At the rev-vdW-DF2//r2SCAN+rVV10 level, the removal of one surface atom as TiF(g) on TiN(111), with a full layer of O in the places of the next N, after adsorbing 3.2 F per nm² (0.93 nm² cell) (remark: not checked against measurements; a rebuilt layer, which a real surface needn't reach; an upper bound) shows an E_removal (easiest site found, any ligands from the surface) of 8.20 eV.

According to r2SCAN+rVV10, the removal of one surface atom as SiCl3(g) on Si0.5Ge0.5(100)-(2×1), with one H on each dimer atom, after adsorbing 3.3 HCl per nm² (in-plane supercell area: 1.23 nm2) (remark: not checked against measurements; a rebuilt layer, which a real surface needn't reach; an upper bound; one random arrangement of the alloy) has an E_removal (easiest site found, any ligands from the surface) of 2.96 eV.

According to rev-vdW-DF2//r2SCAN+rVV10, the removal of one surface atom as SiH(g) on Si(111) whose top-layer Si atoms each carry one H (in-plane supercell area: 1.15 nm2) (remark: not checked against measurements; an upper bound) has an E_removal (easiest site found, any ligands from the surface) of 6.39 eV.

At the rev-vdW-DF2//r2SCAN+rVV10 level, the removal of one surface atom as Cu(g) on clean Cu(111) surface after uptake of 18.2 S atoms/nm² (in-plane supercell area: 0.66 nm2) (remark: not checked against measurements; a rebuilt layer, which a real surface needn't reach; an upper bound) shows an E_removal (easiest site found, any ligands from the surface) of 3.98 eV.

According to r2SCAN+rVV10, the removal of one surface atom as InH3(g) on H-covered InP(110) at a coverage of 5.4 H atoms/nm², starting from the clean surface (in-plane supercell area: 1.47 nm2) (remark: not checked against measurements; an upper bound) has an E_removal (easiest site found, any ligands from the surface) of 4.12 eV.

At the r2SCAN+rVV10 level, the removal of one surface atom as H2O(g) on (-111) surface of monoclinic HfO2, bare at first, then loaded with 6.9 HBr per nm² (in-plane supercell area: 1.31 nm2) (remark: not checked against measurements; a rebuilt layer, which a real surface needn't reach; an upper bound) shows an E_removal (easiest site found, any ligands from the surface) of 1.15 eV.

At the RPBE//r2SCAN+rVV10 level, the removal of one surface atom as TiF4(g) on surface obtained by adsorbing 3.4 HF per nm² on the bare (101) face of anatase TiO2 (in-plane supercell area: 1.16 nm2) (remark: not checked against measurements; a rebuilt layer, which a real surface needn't reach; an upper bound) shows an E_removal (easiest site found, any ligands from the surface) of 2.14 eV.

At the r2SCAN+rVV10 level, the removal of one surface atom as AlO(g) on initially bare NiAl(110), after adsorbing 26.0 O per nm² (0.92 nm² cell) (remark: not checked against measurements; a rebuilt layer, which a real surface needn't reach; an upper bound) shows an E_removal (easiest site found, any ligands from the surface) of 9.80 eV.